Relaxed structures from a DFT study of interstitial Zn near the interface of amorphous Al2O3 on amorphous InGaZn4O7

They can include metastable forms and reference structures, such as a clean host or a free molecule. Learned potentials proposed many of the starting structures, and made any amorphous part.

A periodic cell (Al52Ga11In11O155Zn45, charge +1, net moment 1 μB), relaxed in r2SCAN:
274
Lattice="11 0 0 0 11 0 0 0 25.5228" pbc="T T T"
Al 3.629 1.357 0.039
Zn 3.58 4.402 0.046
Zn 0.568 1.343 0.206
O 5.528 3.896 0.153
O 8.568 7.749 0.172
Al 10.692 4.582 0.354
Zn 2.251 6.968 0.375
Zn 10.522 7.897 0.443
Zn 5.097 8.63 0.381
Ga 6.649 0.497 0.516
O 7.011 9.727 0.588
In 7.565 5.809 0.659
O 3.213 8.842 0.786
Zn 8.618 2.308 1.419
O 2.996 5.602 1.442
O 6.014 7.196 1.431
O 3.966 1.866 1.7
O 10.423 1.557 1.82
O 6.876 1.359 2.123
O 7.758 3.988 2.053
O 10.858 4.471 2.142
O 0.876 7.602 2.097
In 7.747 8.444 2.133
In 5.708 3.198 2.264
Zn 4.467 6.517 2.39
Zn 1.36 5.692 2.591
O 8.704 6.594 2.571
Zn 2.38 8.882 2.623
Zn 10.681 10.892 2.761
Ga 3.066 0.957 3.046
O 9.542 9.343 2.986
O 1.673 10.679 3.008
Zn 0.327 2.777 3.172
O 4.875 4.873 3.325
Zn 10.492 7.66 3.527
In 8.933 4.812 3.646
O 3.801 7.901 3.642
O 6.962 9.566 3.686
O 2.153 2.409 3.82
O 4.393 10.967 3.845
Zn 6.31 0.614 3.851
O 5.48 2.5 4.37
O 1.935 5.468 4.467
Zn 5.27 8.945 4.461
Ga 8.664 10.008 4.633
O 10.189 3.365 4.714
In 3.419 3.845 4.657
O 10.297 0.163 4.785
Zn 5.753 5.745 4.83
O 0.965 8.414 4.861
Zn 1.103 10.38 5.021
O 9.936 6.354 5.076
Zn 2.626 7.282 5.102
O 7.567 5.008 5.298
O 7.679 0.447 5.358
O 6.356 7.371 5.61
Zn 4.276 0.481 5.724
In 0.358 4.834 5.775
Zn 9.439 1.589 5.893
Ga 8.146 6.876 5.933
O 8.913 8.679 5.915
In 6.439 3.217 6.141
O 4.634 4.678 6.092
O 2.407 0.197 6.201
O 5.059 9.716 6.252
In 10.806 8.024 6.59
O 1.823 3.572 6.681
O 3.277 7.674 6.886
Zn 6.657 10.763 6.881
O 5.404 1.431 7.04
Zn 1.491 1.65 6.98
O 8.213 2.498 7.141
Zn 5.305 8.05 7.237
Zn 2.818 9.579 7.423
O 0.546 6.199 7.463
O 10.699 1.44 7.608
O 8.599 6.831 7.82
O 0.851 9.328 7.754
Zn 4.606 5.079 7.976
O 6.161 3.95 8.189
Zn 2.285 6.819 8.284
Zn 4.203 1.224 8.54
Zn 9.704 2.884 8.512
Ga 1.943 3.832 8.535
O 6.82 9.714 8.481
Zn 7.249 5.499 8.634
O 5.617 6.697 8.629
Zn 0.064 10.823 8.65
Zn 6.978 2.271 8.72
O 2.554 2.136 8.944
Zn 10.208 5.751 8.926
O 3.803 10.345 8.932
O 3.09 5.102 9.193
In 8.284 8.459 9.19
O 0.336 4.001 9.396
O 8.736 4.511 9.358
O 9.499 10.105 9.744
O 5.683 1.387 9.938
O 2.533 7.641 9.98
Zn 5.671 10.31 9.956
O 8.555 2.04 10.056
O 10.439 7.135 10.297
O 1.15 10.982 10.308
Zn 5.244 7.149 10.447
In 2.876 9.619 10.721
Ga 8.532 0.361 10.754
O 7.383 7.479 10.85
In 2.146 1.701 10.999
Ga 8.402 3.685 11.067
Ga 1.111 7.256 11.058
O 4.871 8.916 11.128
O 6.584 3.91 11.329
Zn 0.355 4.398 11.336
Zn 3.425 5.087 11.285
Ga 5.419 2.457 11.396
Zn 10.802 9.977 11.382
O 7.164 10.45 11.55
O 3.728 3.181 11.633
O 9.562 4.942 11.849
Zn 9.044 6.995 11.79
O 3.479 0.324 11.862
O 1.232 8.815 12.03
O 1.64 5.743 12.077
O 9.7 0.417 12.241
O 0.704 2.675 12.165
O 4.88 6.115 12.167
Zn 6.456 8.698 12.224
Zn 6.573 5.3 12.711
O 9.509 8.704 12.715
O 8.434 2.659 12.882
O 5.645 1.633 13.161
Ga 10.172 2.052 13.15
Zn 8.423 10.188 13.201
Al 4.122 0.548 13.456
O 8.024 6.285 13.618
Zn 0.141 8.587 13.698
Zn 9.638 5.262 13.799
O 2.876 7.501 13.924
Zn 4.302 3.293 13.964
Al 1.863 6.034 14.002
Ga 7.104 2.463 14.127
Zn 1.583 2.652 14.142
Zn 4.673 6.834 14.058
O 6.214 8.2 14.147
O 2.707 4.442 14.203
O 0.14 6.668 14.229
O 6.194 4.114 14.316
O 0.192 1.232 14.39
O 3.223 1.685 14.359
O 10.512 3.723 14.401
O 4.229 10.005 14.363
O 7.251 10.557 14.644
Al 2.863 8.946 14.925
O 1.265 9.671 14.853
Al 7.617 7.34 14.999
Al 5.771 9.758 15.266
Al 0.358 0.02 15.568
O 7.779 1.883 15.765
O 4.364 5.796 15.827
O 9.083 7.818 15.879
O 9.698 10.431 15.948
Al 8.101 0.185 16.04
O 1.766 5.98 15.96
Al 10.763 3.778 16.123
Al 2.927 4.447 16.091
Al 5.925 4.768 16.055
Al 0.141 6.734 16.06
O 1.497 3.242 16.23
O 4.611 3.326 16.151
O 6.804 6.387 16.208
O 5.367 0.184 16.543
O 10.105 5.413 16.601
O 3.208 8.393 16.568
O 6.398 8.909 16.692
O 7.422 4.168 16.964
Al 9.753 8.988 16.992
O 0.88 0.547 17.078
Al 4.849 1.821 17.075
O 0.357 8.217 17.059
O 9.849 2.862 17.244
Al 3.516 6.54 17.367
Al 1.63 1.998 17.521
Al 7.967 2.544 17.54
Al 8.573 5.363 17.568
O 7.736 0.024 17.765
O 3.105 4.776 17.85
Al 6.437 7.467 17.794
Al 1.942 8.672 17.835
O 3.303 1.541 17.905
Al 6.079 10.264 18.001
O 6.172 2.358 18.184
O 5.049 6.508 18.358
O 7.797 6.611 18.559
O 2.448 7.212 18.615
O 9.49 9.446 18.678
O 2.25 10.061 18.824
O 1.117 2.977 18.887
O 8.787 1.918 19.109
Al 10.214 3.077 19.11
O 9.184 4.58 19.107
O 5.939 8.809 19.055
O 5.109 0.153 19.336
Al 8.956 0.157 19.273
Al 3.352 0.374 19.254
Al 2.536 4.226 19.428
Al 5.748 3.105 19.713
O 6.471 4.701 20.035
O 1.158 5.303 20.048
Al 5.208 5.941 20.046
O 3.945 3.127 20.056
O 0.747 8.426 20.118
Al 10.018 8.514 20.072
Al 8.194 5.63 20.168
O 10.685 0.268 20.257
Al 2.043 6.973 20.33
Al 1.198 10.159 20.419
O 9.345 7.004 20.465
O 3.583 5.597 20.598
Al 5.036 8.655 20.578
O 7.757 10.803 20.565
O 2.453 0.446 20.784
Al 6.117 0.365 20.907
O 10.569 3.03 20.93
O 3.306 8.352 20.973
O 5.893 2.092 21.143
O 5.866 7.164 21.162
Al 0.611 4.362 21.413
O 9.541 9.199 21.648
Al 10.756 1.435 21.68
O 5.297 9.989 21.667
Al 4.221 2.66 21.831
O 2.232 3.753 22.036
O 8.388 5.551 22.028
O 1.844 6.641 22.131
Al 9.041 7.3 22.195
Al 8.413 10.483 22.237
O 0.961 10.078 22.353
O 9.241 1.133 22.521
Al 3.306 5.348 22.502
Al 2.359 0.331 22.586
O 3.966 1.163 22.76
O 4.729 4.105 22.789
Al 2.978 8.082 22.751
O 1.077 1.627 22.937
O 6.837 0.338 22.973
O 10.815 4.805 22.951
O 7.64 7.954 22.993
O 4.223 6.844 23.138
Al 5.986 7.226 23.076
Al 8.978 4.577 23.34
O 10.45 7.494 23.274
O 7.566 3.385 23.387
Al 10.627 9.314 23.381
Al 5.071 10.567 23.396
O 3.263 9.854 23.489
Al 7.905 1.667 23.552
Al 0.835 6.356 23.66
Al 1.659 3.275 23.779
O 8.969 9.951 23.901
Al 6.05 4.224 23.985
O 2.295 5.099 24.079
O 5.764 8.872 24.097
O 6.543 5.889 24.197
O 1.951 7.867 24.226
Al 7.708 8.887 24.563
O 3.041 2.748 24.753
Al 2.128 9.573 25.019
O 5.056 0.415 25.082
O 0.412 3.17 25.109
O 9.089 4.736 25.119
O 0.305 9.536 25.091
O 8.014 1.476 25.275
O 0.355 6.147 25.427
O 2.184 0.328 25.499
